Simulation summary

compound & system & functional & remark & result \\
\hline
hydroxylated wurtzite ZnO(10-10), with 3.0 terminal OH, 3.0 bridging OH and 3.0 H2O per nm² & reaction O-H* + ZrCp(NMe2)3 → O-Zr(C5H5)(NMe2)2* + HNMe2 (first ligand exchange), 1.34 nm² cell & r2SCAN+rVV10 & the saddle covers only a later part of the step; the saddle may be that of another motion & Bader charge of the reacting H atom at the transition state 0.41 e; Bader charge of the reacting Zr atom at the transition state 2.39 e; Bader charge of the reacting N atom at the transition state -1.12 e \\
(101̄0) surface of GaN with one NH₂ group on each outermost gallium atom and one hydrogen atom on each outermost nitrogen atom & reaction N-H* + InMe3 → N-InMe2* + CH4 (first ligand exchange), periodic cell with a 0.99 nm² cross section & r2SCAN+rVV10 & charges from the smooth valence density & Bader charge of the reacting H atom at the transition state 0.41 e; Bader charge of the reacting In atom at the transition state 1.40 e; Bader charge of the reacting C atom at the transition state -0.37 e \\
hydroxylated m-HfO₂(1̄11) (2.3 terminal OH nm⁻², 2.3 bridging OH nm⁻²) & reaction O-H* + MoCl5 → O-MoCl4* + HCl (first ligand exchange), 1.31 nm² slab cell & r2SCAN+rVV10 & - & Bader charge of the reacting H atom at the transition state 0.52 e; Bader charge of the reacting Mo atom at the transition state 2.24 e; Bader charge of the reacting Cl atom at the transition state -0.53 e \\
bare β-Ga2O3(010) & etch step *OH + *OH → *O + H2O(g) (H2O forming from OH and a neighbouring OH; once the site has reacted with 2 HF), 1.37 nm² cell & r2SCAN+rVV10 & the saddle covers only a later part of the step; the surface is metastable, as it has a lower form; charges from the smooth valence density & Bader charge of the reacting H atom at the transition state 0.66 e \\